Simulation summary

[G0W0@ωB97X-D3(BJ)//ωB97X-D3(BJ)] gaseous Hf(OMe), name: methoxohafnium (remark: not checked against measurements): E_B of occupied level 7 (numbered from the HOMO, degenerate levels grouped) = 22.4 eV, E_B of occupied level 8 (numbered from the HOMO, degenerate levels grouped) = 30.5 eV, E_B of occupied level 9 (numbered from the HOMO, degenerate levels grouped) = 39.9 eV
[r²SCAN+rVV10//rev-vdW-DF2] reaction Ru(chd)(CO)3* → Ru(cyclo[CH2CHCHCHCHCH])(CO)3* + H* on Al-terminated RuAl(100) precovered with 14.9 Al per nm², 1.61 nm² cell, chd: 1,3-cyclohexadiene (remark: the same calculation in rev-vdW-DF2 missed its lab check on clean surfaces' barriers; the layer is metastable; it binds differently on the clean surface): coverage-induced shift of the transition-state energy from its clean-surface value, both relative to the gas phase = 0.96 eV
[RPBE] one Cu adatom on strained Au(111) (ε_xx = ε_yy = +1.5%) (remark: not checked against measurements): ΔE_hop, easy direction = 0.095 eV, barrier for replacement of a surface-layer atom by the adatom (exchange process) = 0.448 eV
[r²SCAN+rVV10] amorphous Si36O75H6 cell representing SiO2 with one OH per six silicon atoms, reaction Si-OH + CH3OH → Si-OCH3 + H2O of one molecule with one Si-OH bond, average of 3 typical bonds (remark: barely checked against measurements; the glass is a bond-switching model; probably about 0.2 eV too low, to judge by coupled cluster on molecules; at some sites a higher saddle may lie on the way): E(TS) − E(free molecule) − E(empty glass) = 1.00 eV
[DFT-HSE06] 4H-SiC, magnesium-oxygen pair (Mg_Si–O_C), most stable configuration of each charge state (remark: not checked against measurements): change in defect formation energy at -1.5% volumetric strain under hydrostatic deformation, charge state 0 = 91 meV, change in defect formation energy at +1.5% volumetric strain under hydrostatic deformation, charge state 0 = -93 meV, change in defect formation energy at -2% biaxial strain in the (001) plane for charge state 0 = 244 meV, change in defect formation energy at +2% biaxial strain in the (001) plane for charge state 0 = -294 meV, change in defect formation energy at -1% strain under uniaxial stress along [100] for charge state 0, most favorable orientation = 41 meV, change in defect formation energy at +1% strain under uniaxial stress along [100] for charge state 0, most favorable orientation = -60 meV
[DFT-r2SCAN] Ga2O3 in the amorphous state, O atom (bonded to 3 Ga; 2.71 Å from the defect) at an O vacancy (charge 0; the missing O was bonded to 3 Ga; nearest metals Ga at 1.4 Å, Ga at 1.6 Å, Ga at 2.3 Å, Ga at 3.1 Å and Ga at 3.6 Å) (remark: such values missed their lab check; a learned potential made the glass): ¹⁷O quadrupolar coupling constant C_Q = 5.70 MHz, asymmetry parameter of the nuclear quadrupole interaction = 0.07
[r²SCAN molecular dynamics] initially bare diamond(100), with symmetric dimers (2×1), then modified (added F: 2.0 per nm²), recoil ejection of F from the surface, 5.804 eV F recoil perpendicular to and away from the surface, outermost site, 1 F–C surface bond, cell area 1.01 nm², 0 K, one run: normal kinetic energy of the F atom at 7.44 fs = 4.03 eV, normal kinetic energy of the F atom at 17.06 fs = 2.09 eV, normal kinetic energy of the F atom at 30.3 fs = 1.18 eV, normal kinetic energy of the F atom at 45.85 fs = 0.86 eV
[r²SCAN+rVV10] Hf adatom on free-standing h-BN monolayer containing a four-atom nanopore (one N and its three nearest neighbours) with O in place of its 6 rim atoms (remark: this method missed its lab check): E_ads at the most favorable site, referenced to the isolated atom, positive for binding = 1.43 eV, E_TS (through-sheet penetration, free atom = 0) = -0.94 eV, adsorption energy at the most stable site relative to bulk Hf, negative if more stable than the bulk = 5.26 eV, energy change on moving one Hf atom from the bulk to the transition state for crossing the sheet = 5.74 eV, most favorable site energy, adatom on the perfect sheet as reference = -0.56 eV, energy of the penetration transition state referenced to the adatom on the pristine sheet = -0.08 eV